Simulation summary

V2MoO6 (space group P42/mnm, tetragonal)
functional: r2SCAN+U
volume-specific absorption cross-section σ_abs/V of a small sphere in H₂O (400–700 nm): 7.4 μm²/μm³
volume-specific absorption cross-section σ_abs/V of a small sphere in H₂O (700–1350 nm): 12 μm²/μm³

YSc2Au (space group Immm, orthorhombic)
functional: r²SCAN
volume-specific absorption cross-section σ_abs/V of a small sphere in H₂O (400–700 nm): 26 μm²/μm³
volume-specific absorption cross-section σ_abs/V of a small sphere in H₂O (700–1350 nm): 7.0 μm²/μm³

NiSnS (space group Pca21, orthorhombic)
functional: r²SCAN
volume-specific absorption cross-section σ_abs/V of a small sphere in H₂O (400–700 nm): 11 μm²/μm³
volume-specific absorption cross-section σ_abs/V of a small sphere in H₂O (700–1350 nm): 2.4 μm²/μm³

Zr5Ge2Te (space group I4/mcm)
functional: r²SCAN
volume-specific absorption cross-section σ_abs/V of a small sphere in H₂O (400–700 nm): 15 μm²/μm³
volume-specific absorption cross-section σ_abs/V of a small sphere in H₂O (700–1350 nm): 5.6 μm²/μm³

MgAu4ZnAl2 (space group R-3m)
functional: r²SCAN
volume-specific absorption cross-section σ_abs/V of a small sphere in H₂O (400–700 nm): 8.2 μm²/μm³
volume-specific absorption cross-section σ_abs/V of a small sphere in H₂O (700–1350 nm): 2.7 μm²/μm³

CrNiRh6 (space group P4/mmm)
functional: r²SCAN
volume-specific absorption cross-section σ_abs/V of a small sphere in H₂O (400–700 nm): 8.1 μm²/μm³
volume-specific absorption cross-section σ_abs/V of a small sphere in H₂O (700–1350 nm): 2.0 μm²/μm³

TiPd5Sb (space group P4/mmm, tetragonal)
functional: r²SCAN
volume-specific absorption cross-section σ_abs/V of a small sphere in H₂O (400–700 nm): 10 μm²/μm³
volume-specific absorption cross-section σ_abs/V of a small sphere in H₂O (700–1350 nm): 2.7 μm²/μm³

BaLaPd4Sn2 (space group P-6m2, hexagonal)
functional: r²SCAN
volume-specific absorption cross-section σ_abs/V of a small sphere in H₂O (400–700 nm): 26 μm²/μm³
volume-specific absorption cross-section σ_abs/V of a small sphere in H₂O (700–1350 nm): 8.8 μm²/μm³

CeAsSe (space group Pnma, orthorhombic)
functional: r²SCAN
volume-specific absorption cross-section σ_abs/V of a small sphere in H₂O (400–700 nm): 8.3 μm²/μm³
volume-specific absorption cross-section σ_abs/V of a small sphere in H₂O (700–1350 nm): 1.4 μm²/μm³

Ba2MgGa2 (space group C2/m, monoclinic)
functional: r²SCAN
volume-specific absorption cross-section σ_abs/V of a small sphere in H₂O (400–700 nm): 18 μm²/μm³
volume-specific absorption cross-section σ_abs/V of a small sphere in H₂O (700–1350 nm): 6.9 μm²/μm³

SmAuAs2 (space group Pnma, orthorhombic)
functional: r²SCAN
volume-specific absorption cross-section σ_abs/V of a small sphere in H₂O (400–700 nm): 11 μm²/μm³
volume-specific absorption cross-section σ_abs/V of a small sphere in H₂O (700–1350 nm): 3.4 μm²/μm³

BaCaZn10 (space group Pmmm, orthorhombic)
functional: r²SCAN
volume-specific absorption cross-section σ_abs/V of a small sphere in H₂O (400–700 nm): 12 μm²/μm³
volume-specific absorption cross-section σ_abs/V of a small sphere in H₂O (700–1350 nm): 4.6 μm²/μm³

LaScCu3 (space group Cmcm)
functional: r²SCAN
volume-specific absorption cross-section σ_abs/V of a small sphere in H₂O (400–700 nm): 27 μm²/μm³
volume-specific absorption cross-section σ_abs/V of a small sphere in H₂O (700–1350 nm): 3.7 μm²/μm³

SrCa2Pd6PtB2 (space group R-3m, rhombohedral)
functional: r²SCAN
volume-specific absorption cross-section σ_abs/V of a small sphere in H₂O (400–700 nm): 22 μm²/μm³
volume-specific absorption cross-section σ_abs/V of a small sphere in H₂O (700–1350 nm): 4.8 μm²/μm³

Ti8C3N2 (space group C2/m, monoclinic)
functional: r²SCAN
volume-specific absorption cross-section σ_abs/V of a small sphere in H₂O (400–700 nm): 17 μm²/μm³
volume-specific absorption cross-section σ_abs/V of a small sphere in H₂O (700–1350 nm): 5.4 μm²/μm³

La2Au3Ga4Sn (space group P-4m2)
functional: r²SCAN
volume-specific absorption cross-section σ_abs/V of a small sphere in H₂O (400–700 nm): 14 μm²/μm³
volume-specific absorption cross-section σ_abs/V of a small sphere in H₂O (700–1350 nm): 5.7 μm²/μm³

BaAuSi (space group P-6m2, hexagonal)
functional: r²SCAN
volume-specific absorption cross-section σ_abs/V of a small sphere in H₂O (400–700 nm): 34 μm²/μm³
volume-specific absorption cross-section σ_abs/V of a small sphere in H₂O (700–1350 nm): 5.1 μm²/μm³

Fe5Al4 (space group I4/mmm, tetragonal)
functional: r²SCAN
volume-specific absorption cross-section σ_abs/V of a small sphere in H₂O (400–700 nm): 15 μm²/μm³
volume-specific absorption cross-section σ_abs/V of a small sphere in H₂O (700–1350 nm): 5.7 μm²/μm³

Y2RuAg2 (space group I4/mmm)
functional: r²SCAN
volume-specific absorption cross-section σ_abs/V of a small sphere in H₂O (400–700 nm): 20 μm²/μm³
volume-specific absorption cross-section σ_abs/V of a small sphere in H₂O (700–1350 nm): 5.5 μm²/μm³

Sr2NiPdP2 (space group P-6m2, hexagonal)
functional: r²SCAN
volume-specific absorption cross-section σ_abs/V of a small sphere in H₂O (400–700 nm): 34 μm²/μm³
volume-specific absorption cross-section σ_abs/V of a small sphere in H₂O (700–1350 nm): 5.4 μm²/μm³

BaAu2In2 (space group C2/m, monoclinic)
functional: r²SCAN
volume-specific absorption cross-section σ_abs/V of a small sphere in H₂O (400–700 nm): 25 μm²/μm³
volume-specific absorption cross-section σ_abs/V of a small sphere in H₂O (700–1350 nm): 4.8 μm²/μm³

TiMoAl6 (space group P4/mmm)
functional: r²SCAN
volume-specific absorption cross-section σ_abs/V of a small sphere in H₂O (400–700 nm): 8.1 μm²/μm³
volume-specific absorption cross-section σ_abs/V of a small sphere in H₂O (700–1350 nm): 2.4 μm²/μm³

Hf2NiIr3Si4 (space group P-4m2, tetragonal)
functional: r²SCAN
volume-specific absorption cross-section σ_abs/V of a small sphere in H₂O (400–700 nm): 16 μm²/μm³
volume-specific absorption cross-section σ_abs/V of a small sphere in H₂O (700–1350 nm): 5.7 μm²/μm³

VRh2Ir (space group Ama2, orthorhombic)
functional: r²SCAN
volume-specific absorption cross-section σ_abs/V of a small sphere in H₂O (400–700 nm): 5.3 μm²/μm³
volume-specific absorption cross-section σ_abs/V of a small sphere in H₂O (700–1350 nm): 2.1 μm²/μm³

La2Pt4Al5 (space group Fmmm)
functional: r²SCAN
volume-specific absorption cross-section σ_abs/V of a small sphere in H₂O (400–700 nm): 19 μm²/μm³
volume-specific absorption cross-section σ_abs/V of a small sphere in H₂O (700–1350 nm): 6.8 μm²/μm³

Sr3Au3In8 (space group Immm, orthorhombic)
functional: r²SCAN
volume-specific absorption cross-section σ_abs/V of a small sphere in H₂O (400–700 nm): 13 μm²/μm³
volume-specific absorption cross-section σ_abs/V of a small sphere in H₂O (700–1350 nm): 4.2 μm²/μm³

Nd2Tl (space group P63/mmc)
functional: r²SCAN
volume-specific absorption cross-section σ_abs/V of a small sphere in H₂O (400–700 nm): 16 μm²/μm³
volume-specific absorption cross-section σ_abs/V of a small sphere in H₂O (700–1350 nm): 5.8 μm²/μm³

Co2Pt (space group Cmcm, orthorhombic)
functional: r²SCAN
volume-specific absorption cross-section σ_abs/V of a small sphere in H₂O (400–700 nm): 11 μm²/μm³
volume-specific absorption cross-section σ_abs/V of a small sphere in H₂O (700–1350 nm): 3.1 μm²/μm³

Ag3In (space group I4/mmm, tetragonal)
functional: r²SCAN
volume-specific absorption cross-section σ_abs/V of a small sphere in H₂O (400–700 nm): 19 μm²/μm³
volume-specific absorption cross-section σ_abs/V of a small sphere in H₂O (700–1350 nm): 1.8 μm²/μm³

Y2Ni3RuGa4 (space group P-4m2, tetragonal)
functional: r²SCAN
volume-specific absorption cross-section σ_abs/V of a small sphere in H₂O (400–700 nm): 22 μm²/μm³
volume-specific absorption cross-section σ_abs/V of a small sphere in H₂O (700–1350 nm): 5.1 μm²/μm³

K2CdSb2 (space group C2/m, monoclinic)
functional: r2SCAN+rVV10
volume-specific absorption cross-section σ_abs/V of a small sphere in H₂O (400–700 nm): 10 μm²/μm³
volume-specific absorption cross-section σ_abs/V of a small sphere in H₂O (700–1350 nm): 3.0 μm²/μm³

La6Ir3Au2 (space group C2/m, monoclinic)
functional: r²SCAN
volume-specific absorption cross-section σ_abs/V of a small sphere in H₂O (400–700 nm): 19 μm²/μm³
volume-specific absorption cross-section σ_abs/V of a small sphere in H₂O (700–1350 nm): 5.8 μm²/μm³